DFT results

* amorphous In-Ga-Zn oxide (In:Ga:Zn = 5:1:6), O atom (bonded to 3 In and 1 Zn; 3.88 Å from the defect) at interstitial H (charge -1; as a hydroxyl; nearest metals Zn at 2.4 Å, Zn at 2.5 Å, In at 2.7 Å, Zn at 2.9 Å and Zn at 3.3 Å): HSE06 on r2SCAN geometries (remark: such values missed their lab check; a learned potential made the glass; it may ionize in a larger cell; metals trap two of the electrons, and in HSE06 such forms are almost never as stable as charge +1; the sign means little, as η is near 1) quadrupole coupling C_Q of ¹⁷O 3.45 MHz
* amorphous In-Ga-Zn-O (In:Ga:Zn = 1:3:2), O atom (bonded to 3 Ga at 1.85 to 1.96 Å), defect-free quenched configuration #4: r2SCAN (remark: such values missed their lab check; a learned potential made the glass) quadrupole coupling C_Q of ¹⁷O 5.67 MHz, field-gradient asymmetry η 0.42